Calculated properties

At the r2SCAN meta-GGA level, the Nb₆Pd₇ (11-26) surface (R-3m) shows a work function Φ of 4.36 eV.
According to r2SCAN meta-GGA, the TiIr₃Al₂ (10-12) surface (P-3m1) has a work function Φ of 4.89 eV.
At the r2SCAN+rVV10 level, the SmRhBi (2 1 0) surface (Pnma) shows a work function Φ of 3.71 eV.
In experiments on Ge (diamond, Fd-3m), the work function is 4.8 eV. At the DFT-LDA level, a (1 1 0) slab of Ge (germanium) shows a work function Φ of 4.88 eV.
According to r2SCAN meta-GGA, the PdPt₃ (1 1 1) surface (I4/mmm) has a work function Φ of 5.29 eV.
At the r2SCAN+rVV10 level, the Sr₃CuGe₂ (1 0 2) surface (Pnma) shows a work function Φ of 2.75 eV.
According to r2SCAN meta-GGA, the HfZn₂Al (1 1 0) surface (P4/mmm) has a work function Φ of 4.18 eV.
According to r2SCAN meta-GGA, the (40-1) surface of HfNb6Mo2 (C2/m) has a work function Φ of 3.75 eV.
At the r2SCAN meta-GGA level, the L12-ordered CuAu₃ (2 2 1) surface shows a work function Φ of 4.97 eV.
According to r2SCAN meta-GGA, the (111) surface of MgTi3N (Pm-3m) has a work function Φ of 4.47 eV.
At the r2SCAN+rVV10 level, the (10-1) surface of gamma-Ti3O5 (C2/c) shows a work function Φ of 4.21 eV.
At the r2SCAN meta-GGA level, the (116) surface of ThRh2Si2 (I4/mmm) shows a work function Φ of 3.80 eV.